Calculated properties

With r2SCANh, we obtain for Li₂Mn₃Si₃O₁₀ (C2/c) a formation energy of -2.63 eV per atom.
Calculations on the (2 1 0) surface plane of V₆AuAl (Pm3̄) with r²SCAN yield a work function of 4.21 eV.
Calculations on La3AlC3 (P21/c) with r²SCAN yield a formation energy of -0.19 eV per atom.
Calculations on MnAl31O48 (P1) with r²SCAN yield a density of 4.03 g/cm³, an energy above competing phases of 9 meV/atom and a cohesive energy of 6.40 eV/atom.
Calculations on AgCd₂InS₄ (I4̄2m) with r2SCAN+rVV10 yield a net magnetic moment of 0.00 μB per atom.
Calculations on Gd₂CoGe₂ (C2/m) with r²SCAN yield a bulk modulus of 84 GPa.
With r2SCAN+rVV10, we obtain for Sc₂SiSe (Cmcm) an energy of the cheapest swap of two unlike atoms of 4.94 eV.
With optB86b-vdW, we obtain for Pd2S3 (Pmmn) a density of 4.84 g/cm³ and an energy above competing phases of 72 meV/atom.
With HSE06, we obtain for ordered K₀.₅Na₀.₅Cl (R3̄m) a theoretical least direct gap of 6.38 eV.
With r2SCAN+U+rVV10, we obtain for ZnMn₃O₇·3H₂O (R3̄) a shear modulus of 47 GPa and a Young's modulus of 121 GPa.
Calculations on Sr₇AgZr₈(BO₃)₁₆ (P1̄) with r2SCAN0 (remark: the magnetic order is undecided) yield a largest atomic moment of 0.58 μB and a magnetisation of 0.01 T.
Calculations on the (1 1 0) surface plane of Cu₅FeO₈ (F4̄3m) with r2SCAN+U+rVV10 yield a surface energy of 1.44 J/m².
Calculations on the (101̄2) surface plane of LaMgAuP₂ (P3m1) with r²SCAN yield a surface energy of 0.70 J/m².
Calculations on Hg2ZnTe2S (Cmc21) with r2SCAN+rVV10 yield a density of 7.23 g/cm³, an energy above competing phases of 95 meV/atom and a cohesive energy of 2.21 eV/atom.
With r²SCAN, we obtain for ordered Hf₀.₂₅Ti₀.₇₅N (Pm3̄m) a shear modulus of 190 GPa and a Young's modulus of 468 GPa.
With r²SCAN, we obtain for the (1 0 1̄) surface plane of ScTa₃N₆ (P2₁/m) (remark: may be polar) a surface energy of 1.07 J/m².
With r²SCAN, we obtain for the (1 5 0) surface plane of HfTi₂C (Cmmm) a work function of 3.85 eV.
With r2SCAN+rVV10, we obtain for Ce₃CuSi₂ (Pnma) a volume of 21.6 Å³ per atom.
With G0W0@r2SCAN, we obtain for beta-NaGaO₂ a theoretical band gap by G0W0 of 5.83 eV.
Calculations on CaBi2O6 (P-31m) with r²SCAN yield a bulk modulus of 91 GPa.
Calculations on the (1 0 1) surface plane of HoNiGe₃ (Cmmm) (no spin) with r²SCAN yield a work function of 4.06 eV.
Calculations on Ag₂HgGeSe₂S₂ (C2) with HSE06 yield a formation energy of -0.30 eV per atom.
Calculations on Bi₁₂In₂₀PoSe₄₇ (P1) with HSEsol yield a formation energy of -0.45 eV per atom.
Calculations on Mg5Se4S (Immm) with the study of doping limits (r2SCAN+rVV10, against HSE06's band edges) yield a n-type doping limit below the conduction-band bottom of -0.20 eV and a p-type doping limit above the valence-band top of -0.16 eV.